{"compound": "MnCl2(10-14)", "system": "reaction Mn(OiPr)2* → Mn vacancy + Mn(OiPr)2(g) at a top Mn atom (originally bonded to 5 Cl), simulation cell with a 1.58 nm² cross-section parallel to the surface", "method": "rev-vdW-DF2//r2SCAN+rVV10", "remark": "not checked against measurements", "desorption energy of the etch product [eV]": 2.83}
{"compound": "SiH2Cl2 adsorbed on Si-terminated MnP-type RhSi(011) (axes b < a < c) precovered with 10.1 F per nm²", "system": "1.58 nm² cell", "method": "r2SCAN+rVV10//rev-vdW-DF2", "remark": "the same calculation in rev-vdW-DF2 missed its lab check on clean surfaces; the surface itself rearranges; the layer rearranges into a lower form than its reference; the layer has a lower arrangement that the search missed; may include a further rebuilding of the surface", "adsorption energy (negative if bound) [eV]": -0.51}
{"compound": "a-InGaO (In:Ga = 1:5)", "system": "O atom (bonded to 1 In and 2 Ga; 3.87 Å from the defect) at an O vacancy (charge 0; the missing O was bonded to 3 Ga; nearest metals Ga at 1.4 Å, Ga at 1.6 Å, Ga at 2.8 Å, Ga at 3.2 Å and Ga at 3.4 Å)", "method": "HSE06 on r2SCAN geometries", "remark": "such values missed their lab check; a learned potential made the glass; the sign means little, as η is near 1", "quadrupole coupling C_Q of ¹⁷O [MHz]": 4.28}
{"compound": "gas-phase dissociation NiH(iPr-amd) → NiH + iPr-amd", "system": "iPr-amd: N,N'-diisopropylacetamidinato", "method": "PBE0-D3(BJ)//ωB97X-D3(BJ)", "remark": "not checked against measurements", "bond dissociation energy at 0 K [eV]": 3.02}
{"compound": "zinc-blende Si0.5Ge0.5", "system": "substitutional Cr on the Si site (Cr_Si), an ordered alloy, charge -1, spin 3/2, about C3v symmetry, nucleus: Si with 4 Ge at 2.40 to 2.41 Å, 3.91 Å from the atom with the most spin, mean of 6 alike", "method": "DD-PBE0 on HSE06 geometries", "remark": "may be spin-contaminated; the isotropic part lacks core polarization", "isotropic ²⁹Si hyperfine coupling a [MHz]": -5.56, "axial ²⁹Si hyperfine coupling b (A∥ = a + 2b) [MHz]": 0.24}
{"compound": "a-InZnO (In:Zn = 1:5)", "system": "O atom (neighbours Zn at 1.91 Å (which has 2 O), Zn at 2.00 Å (4 O), Zn at 2.09 Å (4 O), In at 2.24 Å (6 O); 2.84 Å from the defect) at an O vacancy (charge 0; the missing O was bonded to 1 In and 3 Zn; nearest metals Zn at 1.3 Å, Zn at 1.5 Å, Zn at 2.1 Å, In at 2.6 Å and In at 3.4 Å)", "method": "LAK with a full core hole on r2SCAN geometries", "remark": "such values missed their lab check; a learned potential made the glass; includes a lasting rearrangement of the glass", "shift of the onset of the O K-edge absorption (relative to the same atom without the defect) [eV]": -0.14, "shift of the centroid of the O K-edge absorption (relative to the same atom without the defect) [eV]": -0.17}
{"compound": "HCOOH* → COOH* + H* on Ru(10-15) at a TMM precoverage of 2.2 nm⁻²", "system": "1.35 nm² cell, tmm: trimethylenemethane", "method": "RPBE//rev-vdW-DF2", "remark": "the layer rearranges into a lower form than its reference; the layer has a lower arrangement that the search missed; the barrier may be too high, as the path starts above the reactants' lowest state; counts from the reactant's rearranged layer; the top may be too high, as its layer is in a higher form than the reactant's; the search may have missed a lower arrangement of the layer", "reverse activation barrier from the separately adsorbed products [eV]": 1.07}
{"compound": "HF-induced splitting of MoO2(OH)-OMoO2OH (MoO3 model cluster) at its Mo–O bond under aqueous conditions", "system": "6 extra explicit H2O, [etchant] = 1 M, incoming ligand coordinates to the metal first", "method": "LC-ωPBE-D3(BJ)/SMD//B3LYP-D4", "remark": "this method missed its lab check; includes the metal's uptake of water; the metal may hold too few waters; forms with a further bridge, which can be much lower, were left out", "Gibbs energy of the reactant complex relative to the separated reactants (25 °C) [kJ/mol]": 5.4, "Gibbs energy of the first transition state relative to the separated reactants (Mo-F forms and H transfer, 25 °C) [kJ/mol]": 13.0, "Gibbs energy of the first intermediate relative to the separated reactants (with the bond whole and a new group other than water on the metal, 25 °C) [kJ/mol]": -21.7, "Gibbs energy of the second transition state relative to the separated reactants (H transfer, 25 °C) [kJ/mol]": 0.7, "Gibbs energy of the second intermediate relative to the separated reactants (with the bond whole and a new group other than water on the metal, 25 °C) [kJ/mol]": -1.9, "Gibbs energy of the third transition state relative to the separated reactants (Mo-O breaks, 25 °C) [kJ/mol]": 27.2}
{"compound": "wurtzite aluminium nitride", "space_group": "P6_3mc", "system": "Ge–Sc defect pair (Ge_Al–Sc_Al), charge 0, spin 1/2, about C1 symmetry, nucleus: Ge with 4 N at 1.89 to 1.97 Å, part of the defect and with the most spin", "method": "PBEsol on HSE06 geometries", "remark": "this charge is never the stable one; the isotropic part lacks core polarization", "isotropic ⁷³Ge hyperfine coupling a [MHz]": -181, "axial ⁷³Ge hyperfine coupling b (A∥ = a + 2b) [MHz]": -7.85}
{"compound": "Sn migration in bulk Cu", "method": "RPBE", "remark": "the same calculation in r2SCAN missed its lab check", "migration barrier of the pair of substitutional Sn and a vacancy on Cu sites [eV]": 0.73}
{"compound": "interstitial H in non-crystalline Ga-Zn oxide of metal ratio Ga:Zn = 1:5", "system": "independent structural model 2 with 150 atoms", "method": "HSE06 (relaxed in HSE06)", "remark": "a learned potential made the glass; the activation energy is too high, to judge by measurements", "long-range migration barrier from the deepest site (charge +1) [eV]": 1.69}
{"compound": "the reaction 19/16 Mo5Si3(s) + MoCl5(g) → 37/16 Mo3Si(s) + 5/4 SiCl4(g)", "method": "RPBE//rev-vdW-DF2", "remark": "this method missed its lab check, putting depositions too far uphill", "electronic reaction energy [eV]": -2.17, "reaction free energy with each gas at 1 bar (200 °C) [eV]": -2.16, "reaction free energy with each gas at 1 bar (300 °C) [eV]": -2.16, "reaction free energy with each gas at 1 bar (400 °C) [eV]": -2.16}
{"compound": "Mo (molybdenum)", "space_group": "Im-3m", "system": "solute Au on the (110) surface, unreconstructed vicinal (5 4 -1) surface, steps along [1-11], terrace width 11.5 Å, one Au per 8.1 Å of step length, Au adatom at a terrace site", "method": "GGA-PBEsol", "height above the unrelaxed terrace [Å]": 1.99, "shortest Au-Mo distance [Å]": 2.65}
{"compound": "adsorbed CH3 on the aluminum-terminated (110) surface of Al3Ta already bearing 2.9 C2H5 per square nanometer", "system": "1.4 nm² of surface per periodic cell", "method": "optB88-vdW//rev-vdW-DF2", "remark": "the same calculation in rev-vdW-DF2 missed its lab check on clean surfaces", "adsorption energy (negative if bound) [eV]": -1.98, "change in adsorption energy from the clean surface (positive if weaker) [eV]": 0.16}
{"compound": "a free-standing (001) film of 6 cation layers cut from polar orthorhombic (Pca21) Hf0.5Zr0.5O2", "system": "polar axis c, Hf and Zr in alternate planes, 1×2 cell, with 2 × (OH⁻ added on the positive face and H⁺ added on the negative face), doped with 1 Y for Hf and 1 interstitial H per 53 Å² cell, dopants in the middle layers", "method": "one-shot HSE06 on r2SCAN+rVV10 orbitals and geometries", "remark": "not checked against measurements; sensitive to the arrangement of H; the k-mesh can miss a band edge", "ionisation energy (polarization's positive face) [eV]": 7.82, "ionisation energy (polarization's negative face) [eV]": 6.66, "electron affinity (polarization's positive face) [eV]": 2.73, "electron affinity (polarization's negative face) [eV]": 1.56, "computed band gap (counting any surface states) [eV]": 5.10}
{"compound": "the reaction MoO2Br2* + SiH3* → MoO2Br* + SiH3Br* on Si-terminated Mo5Si3(110)", "method": "harmonic transition-state theory on optB88-vdW//rev-vdW-DF2", "remark": "the same calculation in rev-vdW-DF2 missed its lab check on barriers; a much lower path may exist; further bonds break past the saddle", "log10 of the forward rate constant in s⁻¹ (200 °C, per site at unit coverages)": -7.2, "log10 of the forward rate constant in s⁻¹ (300 °C, per site at unit coverages)": -3.5, "log10 of the forward rate constant in s⁻¹ (400 °C, per site at unit coverages)": -1.0, "log10 of the backward rate constant in s⁻¹ (300 °C, per site at unit coverages)": -1.8}
{"compound": "Ruddlesden–Popper (RP) compound Ca5Hf4O13", "system": "SG Cmc21, stress = 0, ideal RP axes a ≤ b", "method": "r2SCAN+rVV10", "remark": "not checked against measurements", "mean polar displacement of Hf along a [Å]": 0.019, "mean polar displacement of Hf along b [Å]": 0.019, "mean polar displacement of Hf along c [Å]": 0.000, "ionic polarization from formal charges [μC/cm²]": 7.6}
{"compound": "GaAs(110) + 11.8 F/nm² (adsorbed on the bare surface)", "system": "reaction 1/2 F2(g) → F(surface), simulation cell with a 1.35 nm² cross-section parallel to the surface", "method": "HSE06//r2SCAN+rVV10", "remark": "r2SCAN+rVV10 missed its lab check on metals; a rebuilt layer, which a real surface needn't reach", "mean reaction energy (from zero up to this coverage) [eV]": -3.34, "mean reaction energy (from 8.9 per nm² up to this coverage) [eV]": -3.28}
{"compound": "N on O's site with added H near the interface of amorphous HfO2 on amorphous InGaZn4O7", "system": "2.7 Å into the amorphous InGaZn4O7 from interface 1", "method": "HSE", "remark": "one site in one model; the glass itself may hold the carrier; the passivant doesn't stay bonded at the defect; includes a wider rearrangement of the stack; an unsure charge correction; its depth differs with its charge; this method missed its lab check", "transition level above valence band of amorphous InGaZn4O7 (+6/+5) [eV]": 0.54, "transition level above valence band of amorphous InGaZn4O7 (+5/0) [eV]": 2.13}
{"compound": "Ti(CH3)Cl3 on the Si/Ti-terminated (0001) surface of Ti5Si3", "method": "rev-vdW-DF2", "remark": "the program warned about an electronic state; some starts fell apart, so it may be short-lived", "zero-point energy change on adsorption [eV]": 0.06, "net Bader charge on the adsorbate [e]": -0.64, "work function change on adsorption (one adsorbate per 1.44 nm²) [eV]": 0.26, "highest harmonic wavenumber of the adsorbate [cm-1]": 3028}
{"compound": "rutile germanium(IV) oxide", "system": "Br in an interstitial position (Br_i), at the global minimum of its migration energy profile", "method": "r²SCAN", "remark": "not checked against measurements", "lowest principal value of the elastic dipole (positive if it expands the crystal) (charge +1, Fermi level at the valence band top) [eV]": 31.0, "middle principal value of the elastic dipole (positive if it expands the crystal) (charge +1, Fermi level at the valence band top) [eV]": 41.5, "highest principal value of the elastic dipole (positive if it expands the crystal) (charge +1, Fermi level at the valence band top) [eV]": 46.7}
{"compound": "monoclinic hafnium(IV) oxide", "system": "Lu–Cu defect pair (Lu_Hf–Cu_i), charge -1, spin 1/2, about C1 symmetry, nucleus: O with 1 Cu at 1.96 Å, 2 Hf at 2.07 to 2.11 Å and 1 Lu at 2.22 Å, 1.96 Å from the atom with the most spin", "method": "r2SCAN on HSE06 geometries", "remark": "this charge is never the stable one", "quadrupole coupling eQVzz/h of ¹⁷O [MHz]": -2.55, "net spin on the atom (in its Voronoi cell) [electrons]": 0.076}
{"compound": "aqueous conversion of [WO3(C6H5O3)(OH)]²⁻ (distorted octahedral, singlet, ligand bound by 1 carbonyl O and 1 phenolic O) to [WO2(C6H5O3)(OH)3]²⁻ (octahedral, singlet, ligand bound by 1 phenolic O)", "system": "balanced by liquid water; ligand, in any protonation state: maltolate", "method": "r2SCAN-D4/SMD//B3LYP-D4 with no outer waters", "remark": "not checked against measurements", "standard Gibbs energy change at 25 °C [kJ/mol]": 24.3}
{"compound": "Ru2Al3", "space_group": "I4/mmm", "system": "C in an interstitial position (C_i), energetically preferred site, surrounded by 2 Al and 4 Ru, C chemical potential from diamond", "method": "r2SCAN+rVV10 on rescaled r2SCAN geometries", "remark": "not checked against measurements", "solution energy (without zero-point energy) [eV]": 1.76}
{"compound": "ordered In0.125Al0.875N", "space_group": "Cm", "system": "substitutional Cd on the Al site (Cd_Al), atomically ordered alloy, substitution at the 2a Wyckoff site, 4 neighbouring N atoms, average site–N distance 1.91 Å", "method": "HSE", "remark": "a further charge may be stable; not checked against measurements", "highest stable charge [e]": 1}
{"compound": "alpha-Al2O3", "space_group": "R-3c", "system": "Cl on O's site next to interstitial O, charge 0, spin 1/2, about C1 symmetry, nucleus: Al with 7 O at 1.87 to 2.18 Å, 1.95 Å from the atom with the most spin", "method": "r2SCAN on HSE06 geometries", "remark": "this charge is never the stable one; the isotropic part lacks core polarization", "isotropic ²⁷Al hyperfine coupling a [MHz]": -26.1, "axial ²⁷Al hyperfine coupling b (A∥ = a + 2b) [MHz]": -0.81}
{"compound": "cubic yttrium sesquioxide", "system": "Ca–Si defect pair (Ca_Y–Si_Y), most favourable atomic arrangement for each defect charge", "method": "HSE", "remark": "the supercell may bias an open shell's anisotropy; its two charges lie on unlike sites or axes; not checked against measurements", "transition level above the valence band top at a hydrostatic volume change of -1.5% (+1/0) [eV]": 1.033, "transition level above the valence band top at a hydrostatic volume change of +1.5% (+1/0) [eV]": 1.080, "transition level above the valence band top at -2% biaxial strain in the (001) plane in the most favourable orientation (+1/0) [eV]": 1.004, "transition level above the valence band top at +2% biaxial strain in the (001) plane in the most favourable orientation (+1/0) [eV]": 0.997, "transition level above the valence band top at -1% strain under uniaxial stress along [110] in the most favourable orientation (+1/0) [eV]": 1.061, "transition level above the valence band top at +1% strain under uniaxial stress along [110] in the most favourable orientation (+1/0) [eV]": 1.040}
{"compound": "H-terminated Si(100)-(2×1) (one H per dimer atom)", "system": "F atom (in C4F5; bonded to C; F-C 1.31 Å; one of 4 alike) of reacted hexafluorobutadiene (split into C4F5 (on Si) and F (on Si)), 0.85 nm⁻² coverage", "method": "r2SCAN ΔSCF on r2SCAN+rVV10 geometries", "remark": "not checked against measurements; other products may be lower", "core-level F 1s binding-energy shift (relative to F bonded to C in gaseous C4F6, F-C 1.31 Å) [eV]": -1.89, "initial-state part of the F 1s shift (relative to F bonded to C in gaseous C4F6, F-C 1.31 Å) [eV]": -0.58, "final-state (screening) part of the F 1s shift (relative to F bonded to C in gaseous C4F6, F-C 1.31 Å) [eV]": -1.31}
{"compound": "the gas-phase ligand exchange NbI5 + TiCl4 → NbClI4 + TiCl3I", "method": "ωB97X-D3(BJ)", "transition-state entropy at 298 K and 1 bar (relative to the separated reactants, singlet path, step 1 of 2) [J/(mol K)]": -170.6, "zero-point contribution to the transition-state enthalpy (relative to the separated reactants, singlet path, step 1 of 2) [kJ/mol]": 1.3}
{"compound": "Si2ON2 (disilicon dinitride oxide)", "space_group": "Cmc2_1", "system": "substitutional P on the N site (P_N)", "method": "G₀W₀@r2SCAN + r2SCAN relaxation energies", "remark": "the host's gap may be too narrow; not converged with the cell's size; not checked against measurements", "transition level above valence band (+1/0) [eV]": 1.12}
{"compound": "HCOO adsorbed on Rh(211) precovered with 5.6 Cl per nm²", "system": "1.07 nm² cell", "method": "RPBE//rev-vdW-DF2", "remark": "the same calculation in rev-vdW-DF2 missed its lab check on clean surfaces", "formation energy (against H2O(g), CH4(g) and H2(g)) [eV]": 2.83, "change in adsorption energy from the clean surface (positive if weaker) [eV]": 1.40}
{"compound": "Co atom inserted into amorphous Ge2As3Se5", "system": "in the 0 charge state, mean over the most stable site of each cell", "method": "PBEsol on r2SCAN geometries", "remark": "not checked against measurements; a learned potential made the glass; the guest binds to a flaw of the glass in some cells; the glass settled further in some cells", "solution energy (against bulk Co) [eV]": 0.25, "solution energy (against a free Co atom) [eV]": -5.57}